GaEt3 adsorbed on dried amorphous SiO2, with strained, exposed Si and 1.4 free OH per nm², coverage 0.69 per nm², intact
functional: ωB97M-V//r2SCAN+rVV10
remark: the same calculation in r2SCAN+rVV10 missed its lab check; one small patch, and a learned potential made the glass; the surface is metastable, as it has a lower form; at best metastable, as a reacted form is lower in r2SCAN+rVV10
E_ad (negative values indicate attraction to the surface): -0.95 eV

ZnEt2 adsorbed on hydroxylated α-Al2O3(0001), with 15.3 bridging OH per nm², coverage 0.73 per nm², intact
functional: r2SCAN+rVV10
remark: not checked against measurements
E_ad (negative values indicate attraction to the surface): -0.88 eV

C2H2 on a Si(100)-(2×1) slab whose dimers each hold one OH and one H, with all OH on the same side of the row, coverage 0.85 per nm², intact
functional: rev-vdW-DF2//r2SCAN+rVV10
remark: not checked against measurements; at best metastable, as a reacted form is lower in r2SCAN+rVV10
E_ad (negative values indicate attraction to the surface): -0.33 eV

thiophene adsorbed on bare RuO2(110), coverage 0.85 per nm², intact
functional: rev-vdW-DF2
remark: the same calculation in r2SCAN+rVV10 missed its lab check
E_ad (negative values indicate attraction to the surface): -2.07 eV

AsH3 on the bare p(2×2)-reconstructed Ge(100) surface with buckled dimers, coverage 0.78 per nm², intact
functional: r2SCAN+rVV10
remark: this method missed its lab check; at best metastable, as a reacted form is lower in r2SCAN+rVV10
E_ad (negative values indicate attraction to the surface): -0.82 eV

HNMe2 adsorbed on bare TiN(100), coverage 0.86 per nm², intact
functional: vdW-DF2
remark: the same calculation in r2SCAN+rVV10 missed its lab check
E_ad (negative values indicate attraction to the surface): -0.94 eV

C2H6 on the 0.25 ML hcp-O (2×2) precovered Ru(0001) surface, coverage 0.99 per nm², intact
functional: vdW-DF2
remark: not checked against measurements
E_ad (negative values indicate attraction to the surface): -0.31 eV

MgCp2 adsorbed on β-Si3N4(0001) with 6.0 NH2 and 6.0 NH per nm², coverage 0.67 per nm², intact
functional: r2SCAN+rVV10
remark: not checked against measurements; partly dissociated, with a bond stretched by over 18%
E_ad (negative values indicate attraction to the surface): -0.73 eV

CF3COOH adsorbed on hydroxylated monoclinic HfO2(-111), with 2.3 terminal OH and 2.3 bridging OH per nm², coverage 0.76 per nm², intact
functional: rev-vdW-DF2//r2SCAN+rVV10
remark: not checked against measurements; at best metastable, as a reacted form is lower in r2SCAN+rVV10; a bond of the surface opens
E_ad (negative values indicate attraction to the surface): -1.49 eV

chlorotrimethylsilane molecule adsorbed on the clean (110) face of InP, coverage 0.68 per nm², intact
functional: r2SCAN+rVV10
remark: this method missed its lab check
E_ad (negative values indicate attraction to the surface): -0.68 eV

AlH(CH3)2 on Al/Ni-terminated NiAl(110) with 7.5 preadsorbed Cl atoms/nm², 0.94 nm² cell
functional: optB88-vdW//rev-vdW-DF2
remark: the same calculation in rev-vdW-DF2 missed its lab check on clean surfaces; the layer rearranges into a higher form than its reference, and a lower one may exist
adsorption energy, with more negative values meaning stronger binding: -1.65 eV
weakening of adsorption relative to the clean surface (positive if weaker): 0.07 eV

SiH2(NHtBu)2 adsorbed on bare monoclinic ZrO2(-111), coverage 0.75 per nm², intact
functional: ωB97M-V//r2SCAN+rVV10
remark: not checked against measurements
E_ad (negative values indicate attraction to the surface): -2.51 eV

Hf(NMe2)4 adsorbed on bare amorphous InGaZnO4, coverage 0.86 per nm², intact
functional: RPBE-D3//r2SCAN+rVV10
remark: not checked against measurements; partly dissociated, with a bond stretched by over 18%; one small patch, and a learned potential made the glass
E_ad (negative values indicate attraction to the surface): -3.37 eV

MoO2I on Mo(110) with 8.9 preadsorbed C atoms per nm², 1.12 nm² cell
functional: r2SCAN+rVV10//rev-vdW-DF2
remark: the same calculation in rev-vdW-DF2 missed its lab check on clean surfaces; the surface itself rearranges; the layer rearranges into a higher form than its reference, and a lower one may exist; the layer has a lower arrangement that the search missed; may include a further rebuilding of the surface
adsorption energy, with more negative values meaning stronger binding: -6.39 eV

SrCp2 adsorbed on bare Cu(111), coverage 1.14 per nm², intact
functional: rev-vdW-DF2
remark: the same calculation in r2SCAN+rVV10 missed its lab check
E_ad (negative values indicate attraction to the surface): -1.13 eV

Si2H6 on free-standing monolayer MoS2 with 1/16 of the top-layer S atoms removed, coverage 0.72 per nm², intact
functional: HSE06-D3//r2SCAN+rVV10
remark: not checked against measurements; at best metastable, as a reacted form is lower in r2SCAN+rVV10
E_ad (negative values indicate attraction to the surface): -0.56 eV

ZnCl2 adsorbed on Ir(111)
functional: r2SCAN+rVV10//rev-vdW-DF2
remark: the same calculation in rev-vdW-DF2 missed its lab check
adsorption energy, with more negative values meaning stronger binding: -2.19 eV
formation energy relative to Zn(s), HCl(g) and H2(g): -2.92 eV

RuCp2 adsorbed on bare anatase TiO2(101), coverage 0.86 per nm², intact
functional: rev-vdW-DF2//r2SCAN+rVV10
remark: not checked against measurements
E_ad (negative values indicate attraction to the surface): -0.53 eV

PhSH adsorbed on bare W(110), coverage 0.88 per nm², intact
functional: vdW-DF2
remark: the same calculation in r2SCAN+rVV10 missed its lab check; at best metastable, as a reacted form is lower in r2SCAN+rVV10
E_ad (negative values indicate attraction to the surface): -1.01 eV

CF2 adsorbed on the hydroxylated (110) surface of rutile SnO2 carrying 4.7 terminal and 4.7 bridging OH per nm², coverage 0.78 per nm², intact
functional: rev-vdW-DF2//r2SCAN+rVV10
remark: not checked against measurements; depends on the slab's thickness; at best metastable, as a reacted form is lower in r2SCAN+rVV10; a bond of the surface opens
E_ad (negative values indicate attraction to the surface): -1.48 eV

BCl3-adsorbed hydroxylated wurtzite ZnO(0001) slab with 5.6 bridging OH/nm², coverage 0.92 per nm², intact
functional: ωB97M-V//r2SCAN+rVV10
remark: not checked against measurements; the slab has an unscreened polarization field; at best metastable, as a reacted form is lower in r2SCAN+rVV10; a bond of the surface opens
E_ad (negative values indicate attraction to the surface): -2.79 eV